First-principles data

Crystal	Symmetry	System	Theory	Remark	Result
gas-phase reaction Hf(CH3)2Cp2 + cyclo[NHSiH2NHSiH2] → Hf(NHSiH2NHSiH2(cyclo[CHCHCHCHCH]))(CH3)2Cp	-	second reactant: a molecular model of a silazane ring of two Si; surface modeled: silicon nitride	ωB97X-D3(BJ)	the new group bends back onto the metal, which a surface may not allow	Hf–C distance in the product (broken bond) 5.44 Å; BO_Mayer(Hf–C) of the broken bond in the product 0.00; d(Hf–N) of the new bond in the product 2.11 Å; MBO(Hf–N) for the new bond in the product 0.91; d(Si–C) of the new bond in the product 1.90 Å; MBO(Si–C) for the new bond in the product 0.92
AlN (wurtzite), In content 33.3% of cation sites	-	stress-free, one quasi-random Al32In16N48 cell	r²SCAN	the same calculation in r2SCAN+rVV10 missed its lab check	thickness coupling coefficient kt² 4.9 %
gaseous Zr(OMe)3(SMe)	-	name: (methanethiolato)trimethoxozirconium	ωB97M-V//ωB97X-D3(BJ)	not checked against measurements	vertical ionization potential 8.40 eV; adiabatic IE 7.90 eV
wurtzite AlN with Be on 25% of the cation sites and Sn on 25% of the cation sites	-	stress-free, one quasi-random Al24Be12Sn12N48 cell	r²SCAN	the same calculation in r2SCAN+rVV10 missed its lab check	high-frequency relative permittivity ε∞ perpendicular to c 5.10; ε∞,∥ 5.30
gas-phase ion-pair formation e⁻ + Zn(CH2tBu)Cl → Zn(CH2tBu)⁺ + Cl⁻ + e⁻	-	-	r²SCAN-D4//ωB97X-D3(BJ)	not checked against measurements	0 K thermochemical threshold energy 7.87 eV
GaP	-	N_P defect, neutral, 1e20 defects/cm³, 300 K, relaxation-time approximation	HSE06 (partly with r²SCAN force constants) + T-matrix and Boltzmann transport	the same calculation in r2SCAN missed its lab check	50% accumulation frequency of the lattice thermal conductivity 1.9 THz; phonon mean free path (MFP) at which cumulative κ reaches 50% of the total 820 nm
SiO₂/4H-SiC structure with polar interfaces	-	added C atom (bonded to 1 H at 1.10 Å, 1 O at 1.47 Å and 2 Si at 1.84 to 1.97 Å; 1.0 Å into the amorphous SiO2 from the interface at the Si face (0001) of 4H-SiC) at interstitial C (charge 0; 1.0 Å into the amorphous SiO2 from the interface at the Si face (0001) of 4H-SiC) in a stack	r²SCAN ΔSCF on HSE06 geometries	atoms' shifts narrowly missed their lab check; one small model of the interface; a bond of the stack has broken; includes this model's interface dipole	C 1s CLS vs. the mean BE inside defect-free 4H-SiC 1.67 eV
Ag	Fm-3m	Au on Ag's site next to a vacancy of Ag, in the lowest form on its migration path	GGA-PBEsol	a rival form or path lies close; this method missed its lab check	minimum principal component of the elastic dipole tensor (positive = expansive) -4.0 eV; intermediate principal elastic dipole component (sign convention: positive = expansive) -3.8 eV; P1 (elastic dipole principal values ordered P1 ≥ P2 ≥ P3, positive for dilatation of the crystal) -3.6 eV
breithauptite (NiSb)	-	(0001) top surface, current along [11-20], single crystal with fully diffuse surfaces	r²SCAN + a Boltzmann size-effect model	not checked against measurements; its bulk resistivity comes from a calculation that missed its lab check	square-wire resistivity at 295 K and 5 nm linewidth 30.9 μΩ·cm; square-wire resistivity at 295 K and 10 nm linewidth 19.1 μΩ·cm; square-wire resistivity at 295 K and 20 nm linewidth 13.2 μΩ·cm
AlN	-	V_N defect, charge -2, spin 1/2, about Cs symmetry, nucleus: Al with 3 N at 2.02 to 2.04 Å, with the most spin	DD-PBE0 on HSE06 geometries	the isotropic part lacks core polarization	isotropic component of the aluminum-27 hyperfine interaction -5.15 MHz; ²⁷Al anisotropic hyperfine constant b (A∥ = a + 2b) -14.9 MHz
surface reaction BC(ads) → B(ads) + C(ads) on Ir(111)	-	-	RPBE//rev-vdW-DF2	not checked against measurements	reaction energy for separately adsorbed reactants and products -0.28 eV
low-density amorphous InGaZnO₄ (5.53 g/cm³)	-	O atom (neighbours Ga at 1.82 Å (which has 4 O), Zn at 1.94 Å (4 O), Zn at 1.96 Å (4 O); 2.59 Å from the defect) at interstitial H (charge 0; as H on metal; nearest metals Zn at 1.7 Å, Zn at 1.8 Å, Ga at 2.6 Å, Ga at 3.3 Å and Zn at 3.3 Å)	HSE06 on r²SCAN geometries	a learned potential made the glass; this form is never the stable one in HSE06	l = 0 component of the spin population in the atom's PAW augmentation sphere 0.003 electrons; p component of the local spin magnetization in the PAW sphere 0.043 electrons
Mo solute at the (20-21)[1-210] symmetrical tilt grain boundary in hcp Ru	-	one solute atom per 0.72 nm²	RPBE	only its sign in r2SCAN was checked against measurements	change in ideal work of separation per segregant atom, Rice-Wang thermodynamic model, segregant remaining at its as-fractured site (negative if embrittling) 0.19 eV
O vacancy close to the o-Hf₀.₅Zr₀.₅O₂(100)/a-SiO₂ heterointerface	-	3.0 Å into the orthorhombic Hf0.5Zr0.5O2 from interface 2, at a site bonded to 2 Hf + 1 Zr	r²SCAN	one site in one model; not converged with the cell's size; the same calculation in HSE06 missed its lab check	Et − EV (+1/0, o-Hf₀.₅Zr₀.₅O₂) 3.85 eV
gaseous Ir(cod)	-	name: (1,5-cyclooctadiene)iridium	binary-encounter-Bethe (BEB) theory on Hartree-Fock orbitals with an ωB97M-V threshold	not checked against measurements; Hartree-Fock's electronic state may differ from DFT's	σ_ion (total, electron impact, 8 eV) 0.434 Å²; σ_ion (total, electron impact, 10 eV) 1.14 Å²; σ_ion (total, electron impact, 12 eV) 2.64 Å²; σ_ion (total, electron impact, 15 eV) 5.65 Å²; σ_ion (total, electron impact, 20 eV) 11.2 Å²; σ_ion (total, electron impact, 30 eV) 19.2 Å²
the aqueous cleavage of the Ge-H bond of Ge(GeH3)F2-H (a cluster model of germanium) by F⁻	-	3 further explicit waters, etchant at 1 mol/L, associative path	LC-ωPBE-D3(BJ)/SMD//B3LYP-D4	this method missed its lab check; ωB97M-V's barriers for Ge and SiGe are far above those from measured etch rates	effective activation Gibbs energy at 25 °C (maximum rise above the lowest preceding minimum, reactants included) 148.5 kJ mol⁻¹; log10 of the pseudo-first-order Eyring rate constant per bond in s⁻¹ at 25 °C and 1 mol/L etchant -13.2